r2SCAN+rVV10 run on cubic inverse perovskite Sr3SiO finished: shear modulus = 43.5 GPa, E-modulus = 103 GPa, Poisson ratio = 0.18, mass density = 4.04 g/cm3, bulk modulus = 54.4 GPa, elastic anisotropy index Aᵁ = 0.02
r2SCAN+rVV10 run on Ba1 Ge1 S3 in C2/m finished: shear modulus = 14.8 GPa, E-modulus = 39.1 GPa, Poisson ratio = 0.32, mass density = 3.94 g/cm3, bulk modulus = 33.3 GPa, elastic anisotropy index Aᵁ = 2.0 [measured: Ba1 Ge1 S3 (orthorhombic): density = 3.83 g/cm³ (calculated from X-ray cell)]
r2SCAN meta-GGA run on Eu2(C2O4)(HPO3)2·4H2O in P-1 finished: shear modulus = 21.2 GPa, E-modulus = 54.3 GPa, Poisson ratio = 0.28, mass density = 3.20 g/cm3, bulk modulus = 35.2 GPa, elastic anisotropy index Aᵁ = 2.2
r2SCAN meta-GGA run on Sr5Bi3O12 in P-1 finished: shear modulus = 54.1 GPa, E-modulus = 140 GPa, Poisson ratio = 0.29, mass density = 6.75 g/cm3, bulk modulus = 111 GPa, elastic anisotropy index Aᵁ = 0.21
r2SCAN meta-GGA run on Ba1 Ga4 O8 Sr1 in Imm2 finished: shear modulus = 42.2 GPa, E-modulus = 109 GPa, Poisson ratio = 0.29, mass density = 5.11 g/cm3, bulk modulus = 85.9 GPa, elastic anisotropy index Aᵁ = 0.09
r2SCAN meta-GGA run on SrPtRhO6 in P312 finished: shear modulus = 40.9 GPa, E-modulus = 108 GPa, Poisson ratio = 0.32, mass density = 6.37 g/cm3, bulk modulus = 94.1 GPa, elastic anisotropy index Aᵁ = 0.76
r2SCAN meta-GGA run on C5 W1 Zr4 in R-3m finished: shear modulus = 185 GPa, E-modulus = 448 GPa, Poisson ratio = 0.21, mass density = 8.14 g/cm3, bulk modulus = 258 GPa, elastic anisotropy index Aᵁ = 0.04
r2SCAN meta-GGA run on Cr4Ga in I4/m finished: shear modulus = 114 GPa, E-modulus = 252 GPa, Poisson ratio = 0.11, mass density = 6.96 g/cm3, bulk modulus = 106 GPa, elastic anisotropy index Aᵁ = 0.21
r2SCAN meta-GGA run on Sr2CuO2F in R-3m finished: shear modulus = 16.8 GPa, E-modulus = 46.0 GPa, Poisson ratio = 0.37, mass density = 4.39 g/cm3, bulk modulus = 57.2 GPa, elastic anisotropy index Aᵁ = 0.26
r2SCAN+U run on La2ZnVO6 in P21/c finished: shear modulus = 69.1 GPa, E-modulus = 182 GPa, Poisson ratio = 0.31, mass density = 6.69 g/cm3, bulk modulus = 161 GPa, elastic anisotropy index Aᵁ = 0.15
r2SCAN meta-GGA run on La2ScPt3Si4 in P-4m2 finished: shear modulus = 56.7 GPa, E-modulus = 148 GPa, Poisson ratio = 0.31, mass density = 8.81 g/cm3, bulk modulus = 130 GPa, elastic anisotropy index Aᵁ = 0.09
r2SCAN meta-GGA run on Gd1 Hg1 Pd1 in P-62m finished: shear modulus = 26.6 GPa, E-modulus = 73.0 GPa, Poisson ratio = 0.37, mass density = 11.8 g/cm3, bulk modulus = 91.9 GPa, elastic anisotropy index Aᵁ = 0.52
r2SCAN meta-GGA run on Rh1 Ru5 Ti6 in Immm finished: shear modulus = 111 GPa, E-modulus = 286 GPa, Poisson ratio = 0.29, mass density = 8.59 g/cm3, bulk modulus = 227 GPa, elastic anisotropy index Aᵁ = 0.30
r2SCAN meta-GGA run on Hf1 P1 Pd1 in P-62m finished: shear modulus = 71.5 GPa, E-modulus = 189 GPa, Poisson ratio = 0.32, mass density = 11.1 g/cm3, bulk modulus = 174 GPa, elastic anisotropy index Aᵁ = 0.11
r2SCAN meta-GGA run on alpha-ZnP2O6 in C2/c finished: shear modulus = 45.4 GPa, E-modulus = 116 GPa, Poisson ratio = 0.28, mass density = 3.63 g/cm3, bulk modulus = 84.0 GPa, elastic anisotropy index Aᵁ = 0.81 [measured: ZnP2O6 (amorphous): density = 2.88 g/cm³ (melt-quenched glass)]
r2SCAN meta-GGA run on Mg4RhPtSn2 in P-6m2 finished: shear modulus = 46.4 GPa, E-modulus = 119 GPa, Poisson ratio = 0.29, mass density = 6.79 g/cm3, bulk modulus = 89.3 GPa, elastic anisotropy index Aᵁ = 0.57